Within DLPNO-CCSD(T)/CBS//B3LYP-D4 plus ωB97M-V/SMD solvation, the wet-chemical step in which aqueous HF2⁻ breaks the Si-Cl bond on post-halogen-etch silicon (modeled as the cluster Si(SiH3)3-Cl) (microsolvated by 2 extra waters, 1 mol/L etchant, associative route) (remark: this method missed its lab check; rough, as its top isn't a saddle) is found to have a ΔG‡(25 °C, largest rise from reactants or any earlier minimum) of 22.5 kJ/mol and a log10 of the Eyring rate constant per bond (s⁻¹) at 25 °C and 1 M etchant of 8.8.